Calculations on tetragonal Pt12PdIn3 (space group P4/mmm) with DFT-PBEsol yield a density of states within about 0.4 eV of the Fermi level of 0.824 states/eV per atom.
With PBEsol+SOC, we obtain for hexagonal Ti2PtPdGa2 (space group P-6m2) a density of states within about 0.4 eV of the Fermi level of 0.696 states/eV per atom.
Calculations on Si substituting for Ge (8-fold site) in HfGe2 (space group C2/c) (1 in 20) with DFT-PBEsol yield a density of states within about 0.4 eV of the Fermi level of 0.288 states/eV per atom.
With MGGAC, we obtain for Se substituting for As (site 2 of 3) in In6As5Sb (space group P-1) (1 in 10) a density of states within about 0.4 eV of the Fermi level of 0.357 states/eV per atom.
With DFT-r2SCAN, we obtain for Cr_W in hexagonal WAl5 (space group P6322) (1/6 substitution) a density of states within about 0.4 eV of the Fermi level of 0.191 states/eV per atom.
With HISS, we obtain for CaMg5La2 (space group C2/m) a density of states within about 0.4 eV of the Fermi level of 0.606 states/eV per atom.
Calculations on V_Mn^{0} in a sheet of TaMnTe2 (supercell of 32 atoms) with DFT-PBEsol yield a density of states within about 0.4 eV of the Fermi level of 0.634 states/eV per atom, a spin polarisation near the Fermi level of -1.02 %, a net spin moment of the cell of 3.629 μB and a largest spin moment on one atom of 2.086 μB.
With AM05, we obtain for Ta_Hf^{0} in trigonal ordered HfTa0.5Nb1.5C3 (space group P-3m1) (supercell of 36 atoms) a density of states within about 0.4 eV of the Fermi level of 0.318 states/eV per atom.